Calculated properties

formula & symmetry & functional & remark & N(E) within ~0.2 eV of E$_{F}$ [states/eV per atom] \\
\hline
Ga4Sb3N & Pm-3m & PBEsol & doubtful & 0.520 \\